Computed values

rhombohedral Sc2In2O [R-3m, No. 166]; DFT-PBEsol; elastic constant C33: 191.0 GPa; elastic constant C44: 27.10 GPa; Drude plasma energy (mean over directions): 4.936 eV; Drude plasma energy (in the basal plane): 5.651 eV; Drude plasma energy (along c): 3.037 eV; resistivity times mean free path, ρλ (mean over directions): 13.86 10⁻¹⁶ Ω m²
α-B [R-3m, No. 166], at 5 GPa; DFT-r2SCAN; elastic constant C33: 661.0 GPa; elastic constant C44: 225.7 GPa; Poisson's ratio (Hill average): 0.143; longitudinal speed of sound in a polycrystal: 14.41 km/s; transverse speed of sound in a polycrystal: 9.304 km/s; elastic Debye temperature: 1584 K [experiment: B (phase not stated) at ambient pressure: Poisson's ratio 0.21, longitudinal speed of sound 13.9 km/s, transverse speed of sound 9 km/s, Debye temperature 1250 K (approximate value)]